Simulation summary

Crystal  Symmetry  System  Functional  Density of states within about 0.4 eV of the Fermi energy [states/eV per atom]
MgTi2Pd9  P4/mmm  neutral Mg-on-Pd antisite (site 4 of 4), 48-atom cell  r2SCAN+SOC  0.446
RuNi  P3m1  -  r2SCAN-L  1.371